Calculated properties

Within rev-vdW-DF2//r2SCAN+rVV10, the reaction N-H* + HfCp(NMe2)3 → N-Hf(C5H5)(NMe2)2* + HNMe2 (HfCp(NMe2)3 = (cyclopentadienyl)tris(dimethylamido)hafnium) at a full inhibitor layer of butyltrihydroxysilane (bound by Si(nBu)(OH)3 + NH2* → SiC4H11O3* + NH3; 3.4 per nm²) on amorphous Si<sub>3</sub>N<sub>4</sub> surface with 4.3 NH<sub>2</sub> nm⁻² and 4.3 NH nm⁻² (1.16 nm² supercell) (remark: not checked against measurements; from a constrained structure, not a true saddle; its edge-sharing tetrahedra may be unusually reactive; one patch of a glass that a learned potential made; the slab has a lower form) is found to have a TS energy relative to separated reactants of 6.57 eV, a transition-state energy relative to the adsorbed state of 7.19 eV and a TS energy on the inhibited surface relative to that on the uninhibited surface, each at its best site of 6.87 eV. Within rev-vdW-DF2//r2SCAN+rVV10, the reaction O-[C4H12NSi]* + HfI4 → O-HfI3* + [C4H12NSi]I at a full inhibitor layer of bis(dimethylamino)dimethylsilane (bound by SiMe2(NMe2)2 + H* → SiC4H12N* + C2H7N; 2.1 per nm²) on amorphous SiO<sub>2</sub> with 4.1 OH/nm² (1.45 nm² supercell) (remark: not checked against measurements; one patch of a glass that a learned potential made; the slab has a lower form) is found to have a TS energy relative to separated reactants of 1.23 eV, a transition-state energy relative to the adsorbed state of 1.49 eV, a reaction energy before product desorption, relative to the separated reactants of 0.82 eV and a ΔE<sub>rxn</sub> (separated reactants → separated products) of 0.12 eV. The reaction [C4H7O]* + MoO2Cl2 → Cl* + [C4H7O]MoO2Cl* at a full inhibitor layer of butanal (bound by butanal → C4H7O* + ½ H2; 5.6 per nm²) on TiN(100) (clean surface) (1.78 nm² supercell) was studied in r2SCAN+rVV10 (remark: not checked against measurements; the top may be a constrained point on the way into the layer), where its TS energy relative to separated reactants equals 0.42 eV. Within r2SCAN+rVV10, the reaction O-H* + Mo(NtBu)2(NMe2)2 → O-Mo(NtBu)2(NMe2)* + HNMe2 (Mo(NtBu)2(NMe2)2 = bis(tert-butylimido)bis(dimethylamido)molybdenum) at a full inhibitor layer of ethanol (bound by EtOH + OH* → C2H5O* + H2O; 5.4 per nm²), less one molecule per cell, on amorphous Al<sub>2</sub>O<sub>3</sub> with 7.2 OH/nm² (1.11 nm² supercell) (remark: not checked against measurements; one patch of a glass that a learned potential made; the slab has a lower form; the top may be a constrained point on the way into the layer) is found to have a TS energy relative to separated reactants of 1.30 eV and a TS energy on the inhibited surface relative to that on the uninhibited surface, each at its best site of 2.48 eV. Within optB88-vdW//r2SCAN+rVV10, the reaction HfCpCl3 → HfCl3* + C5H5* (HfCpCl3 = trichloro(cyclopentadienyl)hafnium) at a full inhibitor layer of acetylacetone (enol) (bound by Hacac → C5H7O2* + ½ H2; 2.7 per nm²) on bare Cu(111) (1.48 nm² cell) (remark: not checked against measurements; from a constrained structure, not a true saddle; the inhibitors move aside, over an unknown barrier) is found to have a TS energy relative to separated reactants of 0.16 eV, a transition-state energy relative to the adsorbed state of 0.97 eV and a TS energy on the inhibited surface relative to that on the uninhibited surface, each at its best site of -0.02 eV. Within optB88-vdW//r2SCAN+rVV10, the reaction MoO2Cl2 → MoO2Cl* + Cl* at a full inhibitor layer of butylphosphonic acid (bound by BuPO3H2 → PC4H10O3* + ½ H2; 5.7 per nm²), less one molecule per cell, on bare Ru(0001) surface (1.57 nm² supercell) (remark: not checked against measurements; from a constrained structure, not a true saddle; the reference layer relaxed to a lower form) is found to have a TS energy relative to separated reactants of -1.80 eV and a transition-state energy relative to the adsorbed state of 0.26 eV. The reaction O-H* + Hf(MeCp)2Me2 → O-Hf(MeCp)2Me* + CH4 (Hf(MeCp)2Me2 = dimethylbis(methylcyclopentadienyl)hafnium) at a full inhibitor layer of bis(dimethylamino)dimethylsilane (bound by SiMe2(NMe2)2 + H* → SiC4H12N* + C2H7N; 1.7 per nm²) on amorphous HfO<sub>2</sub> with 6.7 OH/nm² (1.19 nm² supercell) was studied in r2SCAN+rVV10 (remark: not checked against measurements; one patch of a glass that a learned potential made), where its TS energy relative to separated reactants equals 1.02 eV, its TS energy on the inhibited surface relative to that on the uninhibited surface, each at its best site equals 1.53 eV, its reaction energy before product desorption, relative to the separated reactants equals -1.59 eV and its ΔE<sub>rxn</sub> (separated reactants → separated products) equals -1.29 eV. The reaction MoO2(acac)2 → MoO(acac)2* + O* (MoO2(acac)2 = bis(acetylacetonato)dioxomolybdenum) on bare W(110) surface (1.48 nm² supercell) was studied in optB88-vdW//r2SCAN+rVV10 (remark: r2SCAN+rVV10 missed its lab check on barriers; a higher saddle may lie on the way; other bonds change too; the saddle may be that of another motion), where its TS energy relative to separated reactants equals -5.46 eV and its maximum barrier from a local minimum on the reaction path equals 0.06 eV. The reaction O-H* + Hf(NMe2)4 → O-Hf(NMe2)3* + HNMe2 (Hf(NMe2)4 = tetrakis(dimethylamido)hafnium) at a full inhibitor layer of butylphosphonic acid (bound by BuPO3H2 + OH* → PC4H10O3* + H2O; 3.4 per nm²) on amorphous TiO<sub>2</sub> with 4.1 OH/nm² (1.46 nm² supercell) was studied in r2SCAN+rVV10 (remark: not checked against measurements; from a constrained structure, not a true saddle; one patch of a glass that a learned potential made), where its TS energy relative to separated reactants equals 5.02 eV, its transition-state energy relative to the adsorbed state equals 6.04 eV and its TS energy on the inhibited surface relative to that on the uninhibited surface, each at its best site equals 7.21 eV.